Simulation summary

According to r²SCAN shifted to the HSE06 gap, Mg₂ZnAsN (P4/mmm, No. 123) has a zero-frequency electronic refractive index of 3.28, a high-frequency dielectric constant of 10.8, an index of refraction n for 589 nm light of 3.59, a static electronic birefringence of 0.242, a birefringence at 589 nm of 0.135 and an E_onset (direct absorption, α = 1/μm) of 1.03 eV. At the DFT (r2SCAN) level, CuIn₂S₄ (Imma, No. 74) shows a 3d orbital population per Cu atom (occupied states) of 9.5, a DOS-weighted average of E − E_VBM over occupied Cu 3d states of -2.47 eV, a 5s orbital population per In atom (occupied states) of 0.9, a DOS-weighted average of E − E_VBM over occupied In 5s states of -6.41 eV, a 5p orbital population per In atom (occupied states) of 1.5 and a 3p orbital population per S atom (occupied states) of 4.7. According to hybrid DFT (HSE06), Li₂PbZnO₄ (P2/m, No. 10) has a theoretical smallest direct gap of 2.60 eV, a theoretical band gap including spin-orbit coupling of 2.63 eV and a theoretical spin-orbit-corrected direct band-gap energy of 2.63 eV. According to r²SCAN+rVV10, Te (R-3m) has an interband imaginary permittivity ε″ at 0.5 eV of 65, an interband imaginary permittivity ε″ at 0.75 eV of 18, an interband imaginary permittivity ε″ at 1 eV of 6.2, an interband imaginary permittivity ε″ at 1.25 eV of 3.0, an interband imaginary permittivity ε″ at 1.5 eV of 1.7 and an interband imaginary permittivity ε″ at 2 eV of 0.71.